amorphous In-Ga oxide (In:Ga = 3:1), O atom (bonded to 4 In; 2.94 Å from the defect) at an O vacancy (charge +2; the missing O was bonded to 4 In; nearest metals In at 2.4 Å, In at 2.5 Å, In at 2.6 Å, In at 3.1 Å and In at 3.2 Å) | HSE06 on r²SCAN geometries (remark: such values missed their lab check; a learned potential made the glass; includes a lasting rearrangement of the glass) | C_Q (e²qQ/h) of ¹⁷O 2.48 MHz
amorphous In-Ga-Zn oxide (In:Ga:Zn = 3:2:1), O atom (neighbours In at 2.04 Å (which has 5 O), In at 2.07 Å (4 O), In at 2.25 Å (4 O); 3.54 Å from the defect) at an O vacancy (charge 0; the missing O was bonded to 2 In and 1 Ga; nearest metals In at 1.8 Å, In at 2.3 Å, Ga at 2.6 Å, Ga at 3.0 Å and Ga at 3.3 Å) | HSE06 on r²SCAN geometries (remark: such values missed their lab check; a learned potential made the glass; it may ionize in a larger cell) | C_Q (e²qQ/h) of ¹⁷O 6.05 MHz | asymmetry parameter of the nuclear quadrupole interaction 0.58
a-InGaZnO (In:Ga:Zn = 1:3:6), O atom (bonded to 1 In, 1 Ga and 1 Zn; 3.11 Å from the defect) at an O vacancy holding one H (charge +1; as H on metal; the missing O was bonded to 2 In, 1 Ga and 1 Zn; nearest metals In at 1.8 Å, Zn at 2.2 Å, Ga at 2.2 Å, In at 2.5 Å and Zn at 3.4 Å) | LAK on r²SCAN geometries (remark: such values missed their lab check; a learned potential made the glass; includes a lasting rearrangement of the glass) | C_Q (e²qQ/h) of ¹⁷O 4.18 MHz
amorphous In-Ga oxide (In:Ga = 1:1), O atom (bonded to 3 In and 1 Ga; 2.88 Å from the defect) at an O vacancy holding one H (charge -1; as H on metal; the missing O was bonded to 3 In and 1 Ga; nearest metals Ga at 1.7 Å, In at 1.8 Å, In at 2.5 Å, Ga at 3.6 Å and Ga at 3.7 Å) | LAK on r²SCAN geometries (remark: such values missed their lab check; a learned potential made the glass; metals trap two of the electrons, and in HSE06 such forms are almost never as stable as charge +1) | C_Q (e²qQ/h) of ¹⁷O 2.67 MHz
amorphous InGaZnO4 of low density (4.75 g/cm³), O atom (bonded to 2 Ga and 1 Zn; 3.71 Å from the defect) at interstitial H (charge -1; as H on metal; nearest metals In at 1.7 Å, In at 3.0 Å, Ga at 3.2 Å, In at 3.3 Å and Zn at 3.6 Å) | LAK on r²SCAN geometries (remark: such values missed their lab check; a learned potential made the glass; usually not the lowest form at this charge; the sign means little, as η is near 1) | C_Q (e²qQ/h) of ¹⁷O 3.90 MHz
Ga2O3 (amorphous), O atom (bonded to 4 Ga; 3.06 Å from the defect) at interstitial H (charge -1; as H on metal; nearest metals Ga at 1.6 Å, Ga at 2.1 Å, Ga at 2.8 Å, Ga at 2.8 Å and Ga at 3.5 Å) | HSE06 on r²SCAN geometries (remark: such values missed their lab check; a learned potential made the glass; usually not the lowest form at this charge) | C_Q (e²qQ/h) of ¹⁷O 2.35 MHz
a-InZnO (In:Zn = 1:2), O atom (bonded to 1 In and 3 Zn; 2.55 Å from the defect) at interstitial H (charge -1; as H on metal; nearest metals Zn at 1.7 Å, Zn at 1.7 Å, Zn at 1.8 Å, Zn at 2.8 Å and In at 3.2 Å) | LAK on r²SCAN geometries (remark: such values missed their lab check; a learned potential made the glass; it may ionize in a larger cell; usually not the lowest form at this charge) | C_Q (e²qQ/h) of ¹⁷O 1.22 MHz
a-InGaZnO (In:Ga:Zn = 10:1:1), O atom (bonded to 3 In and 1 Zn at 1.95 to 2.43 Å), defect-free, quenched sample 3 | r²SCAN with semicore states (remark: such values missed their lab check; a learned potential made the glass) | C_Q (e²qQ/h) of ¹⁷O 3.13 MHz
a-InGaO (In:Ga = 1:5), O atom (bonded to 3 In and 1 Ga; 3.05 Å from the defect) at interstitial H (charge -1; as H on metal; nearest metals Ga at 1.6 Å, In at 2.5 Å, Ga at 3.0 Å, Ga at 3.2 Å and Ga at 3.5 Å) | r²SCAN (remark: such values missed their lab check; a learned potential made the glass; usually not the lowest form at this charge) | C_Q (e²qQ/h) of ¹⁷O 2.41 MHz | asymmetry parameter of the nuclear quadrupole interaction 0.72
a-InZnO (In:Zn = 5:1), O atom (bonded to 3 In; 1.74 Å from the defect) at interstitial H (charge +1; as a hydroxyl; nearest metals In at 2.6 Å, In at 2.7 Å, In at 2.7 Å, In at 2.8 Å and In at 3.0 Å) | r²SCAN (remark: such values missed their lab check; a learned potential made the glass; the sign means little, as η is near 1) | C_Q (e²qQ/h) of ¹⁷O 3.81 MHz | asymmetry parameter of the nuclear quadrupole interaction 0.98
amorphous In2O3, O atom (bonded to 4 In; 3.86 Å from the defect) at an O vacancy holding one H (charge -1; as H on metal; the missing O was bonded to 3 In; nearest metals In at 2.1 Å, In at 2.4 Å, In at 2.5 Å, In at 3.2 Å and In at 3.6 Å) | HSE06 on r²SCAN geometries (remark: such values missed their lab check; a learned potential made the glass; it may ionize in a larger cell; metals trap two of the electrons, and in HSE06 such forms are almost never as stable as charge +1; includes a lasting rearrangement of the glass) | C_Q (e²qQ/h) of ¹⁷O 2.65 MHz
amorphous In-Ga-Zn oxide (In:Ga:Zn = 2:3:1), O atom (bonded to 1 In and 2 Ga; 3.50 Å from the defect) at an O vacancy holding one H (charge -1; as H on metal; the missing O was bonded to 2 In and 1 Ga; nearest metals Ga at 1.8 Å, In at 2.2 Å, In at 2.2 Å, Ga at 3.4 Å and In at 3.5 Å) | HSE06 on r²SCAN geometries (remark: such values missed their lab check; a learned potential made the glass; it may ionize in a larger cell; metals trap two of the electrons, and in HSE06 such forms are almost never as stable as charge +1; includes a lasting rearrangement of the glass) | C_Q (e²qQ/h) of ¹⁷O 5.96 MHz